DFT results

F atom elimination from RuF3(OH) upon gas-phase electron capture to leave the RuF2(OH)⁻ anion was studied in PBE0-D3(BJ)//ωB97X-D3(BJ) (remark: not checked against measurements; a ground state's spin is unsure), where its 0 K thermochemical limit for the reaction equals 1.24 eV.
Within ωB97X-D3(BJ), the reactant complex of the gas-phase ligand exchange Ni(tmeda)Cl2 + AlH(CH3)2 → NiH(tmeda)Cl + Al(CH3)2Cl (triplet; tmeda: tetramethylethylenediamine) is found to have an entropy change from the isolated reactants at 298 K and 1 bar of -182.0 J/(mol K), a Hirshfeld fragment charge (first reactant) of 0.32 e and a fragment spin population of reactant 1 of 2.00.
The etch step (*O)2SiF2 + HF(g) + H2O(g) → (*O)SiF3 + *OH + H2O(g) (HF breaking the Si-O back bond, with H2O as the proton's relay) on amorphous SiO2 with a surface F coverage of 4.1 nm⁻² (at the Si that starts bonded to F at 1.56, F at 1.58, O at 1.60 and O at 1.61 Å, whose 1.61 Å bond breaks, 1.45 nm² cell) was studied in HSE06-D3(BJ)//r2SCAN+rVV10 (remark: not checked against measurements; one patch of a glass that a learned potential made; one site of one small amorphous model; the surface is metastable, as it has a lower form), where its E_coads (both molecules before reaction, negative when bound) equals -0.93 eV, its E_rxn (non-interacting products minus non-interacting reactants) equals -0.30 eV, its adsorbed product complex energy with respect to the isolated reactants equals -0.88 eV and its E_des of the gaseous product equals 0.58 eV.
Within r2SCAN+rVV10, 1H-MoS2 monolayer, free-standing, with one top-side S point vacancy and one Cr atom (where it lands from above) is found to have a q_Bader(Cr) of 0.74 e, a Hirshfeld spin population of Cr, N↑ − N↓ of 4.12 Bohr magnetons, a total magnetic moment of 4 Bohr magnetons and a minimum Cr–Mo separation of 2.71 Å.
Li on W's site in 2H-WS2 (P63/mmc) was studied in DD-RSH-CAM, where its maximum stable charge state equals 0.00 e and its lowest stable charge state equals -2 e.
Within HSE06 on r2SCAN+rVV10 geometries, the 180° domain wall on (21-30) in wurtzite ZnO (an IDB* with a kink every 2½ cells, whose step moves those kinks, at +2% biaxial strain across the polar axis) (remark: not checked against measurements) is found to have a domain wall formation energy (DWE) of 144.9 mJ/m² and a Peierls barrier of the domain wall per unit area of 66.3 mJ/m².
adsorption structure of H2S on bare, non-hydroxylated α-Al2O3(0001) (coverage 0.73 per nm², intact) was studied in r2SCAN+rVV10 (remark: at best metastable, as a reacted form is lower in r2SCAN+rVV10), where its E_def,surf equals 0.27 eV, its molecular deformation energy on adsorption equals 0.01 eV, its interaction energy of the deformed adsorbate and surface equals -1.30 eV, its adsorption energy contribution from nonlocal vdW correlation equals -0.15 eV, its ΔZPE of adsorption equals 0.09 eV and its highest normal-mode wavenumber of the adsorbate in the harmonic approximation equals 2677 cm-1.
Within rev-vdW-DF2, Al(acac)I2 adsorbed on Al/Ni-terminated NiAl(110) (acac: acetylacetonate) is found to have a ΔZPE of adsorption of -0.03 eV, an adsorbate net charge from Bader charge analysis of -1.35 e, a work function change upon adsorption at one adsorbate per 1.64 nm² of -0.34 eV and an upper end of the adsorbate's harmonic vibrational spectrum of 3022 cm-1.
the reaction W(CO)6(g) → W(s) + 6 CO(g) was studied in RPBE//rev-vdW-DF2 (remark: this method missed its lab check, putting depositions too far uphill), where its ΔE_elec of reaction equals 4.41 eV, its free energy change of the reaction at 200 °C, 1 bar of each gas equals 0.64 eV, its free energy change of the reaction at 300 °C, 1 bar of each gas equals -0.07 eV and its free energy change of the reaction at 400 °C, 1 bar of each gas equals -0.78 eV.
Within DFT-r2SCAN, an O atom (bonded to 1 In and 2 Zn; 2.31 Å from the defect) at an O vacancy (charge +2; the missing O was bonded to 1 In and 1 Ga; nearest metals In at 2.4 Å, Ga at 2.5 Å, In at 3.0 Å, Ga at 3.3 Å and Zn at 3.3 Å) in InGaZnO4 in a low-density amorphous state at 4.75 g/cm³ (remark: not checked against measurements; a learned potential made the glass; includes a lasting rearrangement of the glass; without the cell's charged background, about 0.2 eV higher per unit of positive charge; with the core hole its sign may differ) is found to have an initial-state O 1s binding energy relative to the average for oxygen in the defect-free film of 0.46 eV and an O 1s binding energy shift in the initial-state approximation, relative to the same atom without the defect of 0.37 eV.
Within DFT-PBEsol, an isolated W adatom on F-terminated Si(100)-(2×1) (one F per dimer atom) (including any reaction with the surface) (remark: the same calculation in r2SCAN+rVV10 missed its lab check; it reacts with the surface, and a lower structure may well be missing) is found to have an E_bind vs. free atom (> 0 if bound) of 5.23 eV.
missing O atom near the interface of amorphous HfO2 with amorphous In2O3 (2.4 Å into the amorphous In2O3 from interface 1, total charge 0, reaction: the O vacancy + H2 → 2 H on its cations) was studied in HSE06 + transition-state theory with a kT/h prefactor (remark: one path at one site in one model; a route with other bond changes is lower; an end point may not be fully relaxed; may include a change elsewhere in the stack; not checked against measurements), where its log10 of the backward rate constant in s⁻¹, including ZPE correction, at 125 °C equals 2.2 and its log10 of the backward rate constant in s⁻¹, including ZPE correction, at 400 °C equals 6.8.
An O atom (bonded to 2 In and 2 Zn at 2.04 to 2.15 Å) in amorphous In-Ga-Zn oxide (In:Ga:Zn = 3:1:2) (defect-free, quenched sample 6) was studied in HSE06 on r2SCAN geometries (remark: such values missed their lab check; a learned potential made the glass), where its ¹⁷O quadrupole coupling constant (C_Q) equals 2.85 MHz.
Within PBEsol ΔSCF on HSE06 geometries, a Ga atom (bonded to 3 N at 1.87 Å; 2.2 Å from the defect's centre; 1.3 Å into the GaN from the interface at the Ga face (0001) of GaN) at an O vacancy (charge +2; 0.8 Å into the amorphous Al2O3 from the interface at the Ga face (0001) of GaN) in a stack of Al2O3 on (0001)-oriented GaN (remark: atoms' shifts narrowly missed their lab check; one small model of the interface; the glass has partly ordered; includes a wider rearrangement of the stack) is found to have a Ga 2p core-level shift relative to the mean binding energy inside defect-free GaN of 1.47 eV, an initial-state term of the Ga 2p XPS chemical shift, measured from the mean peak position within the GaN layer of the defect-free model of 1.48 eV and a contribution of final-state effects to the gallium 2p XPS peak shift from the mean position inside the GaN without the defect of -0.01 eV.
Nb5Ga4 (P63/mcm) (r2SCAN structure) was studied in LAK + Boltzmann transport with a constant mean free path (remark: the same calculation in r2SCAN missed its lab check; the mean Hall coefficient's sign depends on the scattering that is assumed), where its weak-field ordinary Hall coefficient at 295 K with the magnetic field along the a axis equals 7.25 ×10⁻¹⁰ m³/C, its low-field ordinary RH (295 K, H ∥ c) equals -12.0 ×10⁻¹⁰ m³/C and its low-field ordinary Hall constant at 295 K, averaged over field directions (positive if hole-like) equals 0.835 ×10⁻¹⁰ m³/C.
a pair of neutral Ga and Hg atoms in vacuum (lowest electronic state found, relative to the separate atoms) was studied in scalar-relativistic PBE0 (remark: not checked against measurements), where its pair potential V(r) at r = 2.4 Å equals 0.013 eV and its pair potential V(r) at r = 2.6 Å equals -0.216 eV.